Mg5Zn2O7 [C2/m], (100) surface, 9.4 Å film by rigid-ion Morse (force field) → γ_surf 1.46 J m-2
Co3Pd (110) surface [Pmmm], 4.1 Å thick by PBE (remark: doubtful: it includes the strain energy of another functional's geometry) → γ_surf 1.92 J m-2
RhCo [R-3m] by PBE → total magnetic moment per atom 1.21 μ_B/atom
TaNbGa6 [C2/m], neutral Ga vacancy defect (Vac_Ga) (next to 8 Ga, 3 Nb and 1 Ta), 24 atoms per supercell, pure elements as reference by PW91 (remark: doubtful: it includes the strain energy of another functional's geometry) → formation enthalpy 0.97 eV
TaPtAl2 (010) surface [Pmc2_1], 11.3 Å thick by r²SCAN → near-Fermi-level density of states (DOS, window half-width ≈ 0.2 eV) 0.683 states/eV per atom
B2Te5 [I4/m], Ge at the B position (Ge_B), 1 in every 8 substituted by PBE+rVV10L (remark: doubtful) → net spin magnetisation per cell 0.177 μ_B, maximum spin magnetic moment on a single atom 0.015 μ_B
CoWP (001) surface [Pnma], 6.7 Å thick by vdW-DF → WF 4.07 eV
Sc2GaN3 [P-3m1], In at the Sc position (In_Sc), 1 in every 8 substituted by HSE06 → theoretical widest gap in the density of states around EF 2.275 eV, theoretical HOMO-LUMO energy gap ΔEHL 2.275 eV